With HSE06+D3(BJ), we obtain for triclinic Li4SiO4 [P-1] a computed maximum gap around the Fermi energy of 6.523 eV and a computed ε(lowest unoccupied) − ε(highest occupied) of 6.523 eV.